{"formula": "PtTiSe4", "sg": "P2/m, No. 10", "xc": "LDA", "remark": "doubtful: it includes the strain energy of another functional's geometry", "E_f [eV atom⁻¹]": -0.68}
{"formula": "Al2PAs", "sg": "R3m, No. 160", "case": "-0.5% (0001) biaxial strain", "xc": "GGA-PBEsol", "strain energy [meV per atom]": 0.619, "average of the two in-plane principal stresses (tension taken as positive) [GPa]": -0.875}
{"formula": "TaNbSe5", "sg": "Imma", "xc": "GGA-PBE", "ρ [g/cm³]": 5.490, "average nearest-neighbor distance [Å]": 2.474, "lattice parameter a [Å]": 5.090, "lattice parameter b [Å]": 9.970, "length of lattice vector c [Å]": 15.94, "avg. 1NN shell distance (Se site) [Å]": 2.570}
{"formula": "MoCo2Al", "sg": "P4/mmm", "xc": "GGA-PBE", "remark": "without LO-TO splitting", "highest optical phonon frequency at Γ [cm-1]": 343}
{"formula": "Al3Cu3Ru2", "sg": "P-6m2, No. 187", "xc": "GGA-PBE", "E_f [eV atom⁻¹]": -0.13}
{"formula": "BST50", "sg": "Fm-3m, No. 225", "case": "+0.5% (110) biaxial strain", "xc": "rigid-ion Morse (force field)", "volume per atom [Å^3/atom]": 12.6}
{"formula": "PbZnZr4C2", "sg": "P-6m2, No. 187", "xc": "GGA-PBE", "D(E) averaged from about 0.2 eV below to about 0.2 eV above EF [states/eV per atom]": 0.534}
{"formula": "CoNi3Si4", "sg": "R3", "xc": "GGA-PBE", "E_f [eV atom⁻¹]": -0.46}
{"formula": "Al3InP2As2", "sg": "R3m, No. 160", "case": "-2.25% equibiaxial strain in (0001), other strain components zero", "xc": "PET-MAD-S 1.6 (machine-learned potential)", "strain energy [meV per atom]": 13.05, "average of the two in-plane principal stresses (tension taken as positive) [GPa]": -4.253}
{"formula": "barium hexaboride", "sg": "Pm-3m, No. 221", "case": "+3% (111) biaxial strain", "xc": "AM05", "remark": "without LO-TO splitting", "highest optical phonon frequency at Γ [cm-1]": 1067}
{"formula": "GeSi2O6", "sg": "C222", "case": "-2% biaxial strain in the (100) plane", "xc": "optB88-vdW", "remark": "doubtful", "harmonic mean of the directional hole effective masses [m₀]": 2.774}
{"formula": "BeAl", "sg": "P-6m2", "case": "at 16 GPa", "xc": "SevenNet-0 (machine-learned potential)", "volume per atom [Å^3/atom]": 11.4}